Task: estimate the LDA on r²SCAN+rVV10 geometries result for a free-standing (101) film of 8 cation layers cut from polar orthorhombic (Pca21) Hf0.5Zr0.5O2 (polar axis c, Hf and Zr in alternate planes, with 4 H2O taken up on each face per 37 Å² cell) (remark: not checked against measurements; it may have no barrier to the lower form; some molecules are loosely bound and turn easily; sensitive to the arrangement of H; only metastable).
Answer: vacuum level on the side the polarization points toward minus that on the opposite side -2.07 eV

Q: What does optB88-vdW//r²SCAN+rVV10 give for the reaction MoOF4 → MoOF3* + F* at a full inhibitor layer of butanethiol (bound by BuSH → C4H9S* + ½ H2; 5.9 per nm²) on clean Mo(110) (1.54 nm² cell) (remark: not checked against measurements; from a constrained structure, not a true saddle; its electronic state is in doubt; the inhibitors move aside, over an unknown barrier; the top may be a constrained point on the way into the layer)?
A: The energy of the transition state with respect to the separated reactants is 0.54 eV.

Task: estimate the r²SCAN+rVV10 result for the removal of one surface atom as PdCl2(g) on initially bare Pd(110), after adsorbing 9.3 Cl per nm² (0.86 nm² cell) (remark: not checked against measurements; a rebuilt layer, which a real surface needn't reach; an upper bound; its electronic state is in doubt; r2SCAN+rVV10's magnetism here may be an artefact).
Answer: removal energy of the most easily removed site found, with surface species providing any ligands 3.06 eV

Task: estimate the ωB97M-V//ωB97X-D3(BJ) result for the gas-phase dissociative ionization e⁻ + Ti(NCO)(OMe)3 → Ti(NCO)(OMe)2⁺ + OCH3 + 2 e⁻ (remark: not checked against measurements).
Answer: 0 K thermochemical threshold energy 11.22 eV